Computed values

## Sc4Se3N (Pm-3m)
PBE results
remark: doubtful: the cell and its end members may not have kept one structure
energy relative to the composition-weighted average of ScSe and ScN in their Fm-3m forms: 330.6 meV atom⁻¹